| Formula | Space group | Method | Remark | Energy difference ΔE with respect to the P3221 phase [meV atom⁻¹] |
|---|---|---|---|---|
| rock-salt HgS | Fm-3m | r2SCAN+D3(BJ) | doubtful | 148.6 |